Simulation summary

r2SCAN+rVV10 gives a (010) film of AgAl3 (about 12 Å thick ({110} on the underlying cubic axes)) (remark: doubtful) a DOS within ~0.2 eV of EF of 0.443 states/eV per atom. HSE06@PBE gives the (110) surface of 3C-SiC (F-43m) (9.2 Å film, hydrogen-capped) an electron affinity χ of 2.74 eV. DFT (PBE) gives a (001) surface slab of Ag (≈10 Å thick, Ag → Fe substitution at the outermost Ag sites) a DOS within ~0.2 eV of EF of 1.175 states/eV per atom, a spin polarisation near the Fermi level of -75.39 % and a largest local magnetic moment (spin contribution) of 3.120 μB. r2SCAN+rVV10 predicts that the HfZr2N3 (10-10) surface (P-3m1, no. 164) (slab thickness = 5.5 Å) has a work function of 3.84 eV. CHGNet 0.3.0 (machine-learned potential) predicts that the CdZn4Se5 (100) surface (I-4m2, no. 119) (slab thickness = 6.1 Å) has a surface energy γ of 0.23 J/m^2. optB88-vdW predicts that WSTe (R3m, no. 160) has an atomic volume of 22.3 Å3/atom. DFT (PBE) predicts that Sc3BiO4Se2 (Amm2) has a CBM effective mass of 0.77 m_e. PET-OMat-S+D3(BJ) (machine-learned potential) predicts that Se-site Cl (Cl_{Se}) in ZrSSe (P3m1, no. 156) (on 1 of 9 sublattice sites) has a ΔE_sub of -1.21 eV. hybrid DFT (HSE06) gives Mg-site In (In_{Mg}) in MgMnTe2 (P-4m2, no. 115) (on 1 of 8 sublattice sites) a computed largest gap near EF of 1.550 eV, a computed highest occupied to lowest unoccupied eigenvalue gap of 0.338 eV and a largest local magnetic moment (spin contribution) of 4.422 μB. RPBE predicts that the Zn2Ti3O8 (0001) surface (R-3m, no. 166) (slab thickness = 4.7 Å) (remark: doubtful: it includes the strain energy of another functional's geometry) has a surface energy γ of 0.32 J/m^2. DFT (r2SCAN) gives the PtNiGe2 (100) surface (Pmn2_1, no. 31) (slab thickness = 3.6 Å) a DOS within ~0.2 eV of EF of 0.444 states/eV per atom. rev-vdW-DF2 predicts that WMoSeTe3 (Imm2) (remark: doubtful) has a hole effective mass (harmonic mean over directions) of 0.590 m_e.